Compound, Space group, System, Method, Remark, Result
GaOPZn, Pmc21, -, DFT (PBEsol), -, density of states within about 0.4 eV of the Fermi level 0.137 states/eV per atom
BPt3Sr, P4mm, -, DFT (PBEsol), -, density of states within about 0.4 eV of the Fermi level 0.357 states/eV per atom
CuNi3, C2/m, -, DFT (r2SCAN), -, density of states within about 0.4 eV of the Fermi level 0.978 states/eV per atom; spin polarisation near the Fermi level -67.26 %; largest spin moment on one atom 0.660 μB
A15 SnV3, Pm-3n, -, HLE17, -, density of states within about 0.4 eV of the Fermi level 1.457 states/eV per atom
AgInSe2, R-3m, -, DFT (PBEsol), "doubtful: the average over energy may be far from the value at the Fermi level itself, and can even change the other way", density of states within about 0.4 eV of the Fermi level 0.356 states/eV per atom
AsBiHg4Sr, R3m, (1+1) SL, LAK, -, density of states within about 0.4 eV of the Fermi level 0.328 states/eV per atom
CoMnN2, P-4m2, (1+1) SL, rSCAN, -, density of states within about 0.4 eV of the Fermi level 0.721 states/eV per atom
Fe2NiPt3, P4/mmm, -, DFT (r2SCAN), -, density of states within about 0.4 eV of the Fermi level 0.809 states/eV per atom; spin polarisation near the Fermi level -60.78 %; largest spin moment on one atom 3.281 μB
AuRhSr4, Pmmn, (2+2) SL, DFT (r2SCAN), -, density of states within about 0.4 eV of the Fermi level 0.391 states/eV per atom
Ta6GaPt, Pm-3, -, PBEsol+SOC, -, density of states within about 0.4 eV of the Fermi level 1.029 states/eV per atom
Mg2YLuAu4Zn4, P2/m, 1 + 1 superlattice, DFT (PBEsol), -, density of states within about 0.4 eV of the Fermi level 0.433 states/eV per atom
AsSbSe2U2, P-4m2, (1+1) SL, DFT (PBEsol), -, density of states within about 0.4 eV of the Fermi level 1.828 states/eV per atom; spin polarisation near the Fermi level 81.10 %; largest spin moment on one atom 2.121 μB
Ni2Sn2Al, P-3m1, -, r2SCAN+rVV10, -, density of states within about 0.4 eV of the Fermi level 0.433 states/eV per atom
Cu3NiPd4, P4/mmm, -, mBEEF, -, density of states within about 0.4 eV of the Fermi level 0.684 states/eV per atom; spin polarisation near the Fermi level -37.54 %; largest spin moment on one atom 1.125 μB
Ag2AsPSe2, P21/m, (1+1) SL, TASK, "doubtful: the average over energy may be far from the value at the Fermi level itself, and can even change the other way", density of states within about 0.4 eV of the Fermi level 0.140 states/eV per atom
Al2BCZr6, Fm-3m, (1+1) SL, DFT (PBEsol), "doubtful: the average over energy may be far from the value at the Fermi level itself, and can even change the other way", density of states within about 0.4 eV of the Fermi level 0.483 states/eV per atom
Nb2NiRu, Pmma, (2+2) SL, DFT (PBEsol), -, density of states within about 0.4 eV of the Fermi level 0.957 states/eV per atom
ZrPdCuIn, P42/mmc, -, AM05, -, density of states within about 0.4 eV of the Fermi level 0.441 states/eV per atom
CoSi2V, P4/nmm, -, DFT (LDA), -, density of states within about 0.4 eV of the Fermi level 0.739 states/eV per atom
ordered W0.5Mo0.5Rh, P4/mmm, -, DFT (r2SCAN), -, density of states within about 0.4 eV of the Fermi level 0.552 states/eV per atom
AsBiInP, R3m, (2+2) SL, DFT (r2SCAN), -, density of states within about 0.4 eV of the Fermi level 0.375 states/eV per atom
AgCdFeNiZn4, Pmmm, (1+1) SL, SOGGA, -, density of states within about 0.4 eV of the Fermi level 0.520 states/eV per atom; spin polarisation near the Fermi level -30.97 %; largest spin moment on one atom 2.387 μB
TaMoRh2, P4/mmm, 3 + 3 superlattice, DFT (r2SCAN), -, density of states within about 0.4 eV of the Fermi level 0.679 states/eV per atom
TiCo2Si, Fm-3m, -, v2-sregTM, -, density of states within about 0.4 eV of the Fermi level 0.254 states/eV per atom; spin polarisation near the Fermi level 91.50 %; largest spin moment on one atom 1.047 μB